DFT results

When interstitial Ta in α-Al2O3 in R-3c (charge 0, spin 1/2, about C1 symmetry, nucleus: Al with 5 O at 1.84 to 2.09 Å, 2.58 Å from the atom with the most spin) is calculated with PBEsol on HSE06 geometries, the ²⁷Al quadrupolar coupling constant is -14.1 MHz and the net spin within the atom's Voronoi cell is 0.011 electrons.
When O on N's site next to O on N's site in wurtzite AlN in P63mc (charge -1, spin 1/2, about C1 symmetry, nucleus: Al with 1 O at 1.80 Å, 2 N at 1.90 to 1.91 Å and 1 Al at 2.54 Å, 2.9 Å from the atom with the most spin) is calculated with r2SCAN on HSE06 geometries (remark: this charge is never the stable one), the ²⁷Al quadrupolar coupling constant is -3.30 MHz and the net spin within the atom's Voronoi cell is 0.164 electrons.